Computed values

r2SCAN+rVV10 predicts that the reaction OH* + benzotriazole → C6H4N3* + H2O on a-Al$_{2}$O$_{3}$ (7.2 OH/nm²) (A = 1.11 nm² per cell) (remark: one patch of a glass that a learned potential made; other bonds change too; the slab has a lower form) has a Bader charge of the reacting O atom at the transition state of -1.34 e and a Bader charge of the reacting H atom at the transition state of 0.59 e.
r2SCAN+rVV10 gives the reaction O-H* + Ru(EtCp)2 → O-Ru(EtCp)* + EtCpH (Ru(EtCp)2 = bis(ethylcyclopentadienyl)ruthenium) at a full inhibitor layer of 1,2,4-triazole (bound by triazole + OH* → C2H2N3* + H2O; 3.4 per nm²), less one molecule per cell, on a-SiO$_{2}$ (4.1 OH/nm²) (A = 1.45 nm² per cell) (remark: one patch of a glass that a learned potential made; the slab has a lower form) a Bader charge of the reacting O atom at the transition state of -1.46 e, a Bader charge of the reacting H atom at the transition state of 0.45 e, a Bader charge of the reacting Ru atom at the transition state of 0.77 e and a Bader charge of the reacting C atom at the transition state of -0.19 e.
r2SCAN+rVV10 predicts that the reaction O-H* + Ru(tmm)(CO)3 → O-Ru(CO)3(tmm·H)* (Ru(tmm)(CO)3 = tricarbonyl(trimethylenemethane)ruthenium) at a full inhibitor layer of 3-hexyne (bound by hexyne + H* → C6H11*; 2.7 per nm²), less one molecule per cell, on amorphous MoO$_{3}$ with an OH density of 4.1 nm⁻², as a model of native Mo oxide (A = 1.46 nm² per cell) (remark: a surface atom is drawn up, over an unknown barrier; an unconfirmed saddle; one patch of a glass that a learned potential made) has a Bader charge of the reacting O atom at the transition state of -1.00 e, a Bader charge of the reacting H atom at the transition state of 0.30 e, a Bader charge of the reacting Ru atom at the transition state of 0.95 e and a Bader charge of the reacting C atom at the transition state of -0.24 e.
r2SCAN+rVV10 gives the reaction O-[C6H11]* + Ru(EtCp)2 → O-Ru(EtCp)* + [C6H11]EtCp (Ru(EtCp)2 = bis(ethylcyclopentadienyl)ruthenium) at a full inhibitor layer of 3-hexyne (bound by hexyne + H* → C6H11*; 2.5 per nm²) on a-HfO$_{2}$ (6.7 OH/nm²) (A = 1.19 nm² per cell) (remark: an unconfirmed saddle; one patch of a glass that a learned potential made) a Bader charge of the reacting O atom at the transition state of -1.18 e and a Bader charge of the reacting Ru atom at the transition state of 0.79 e.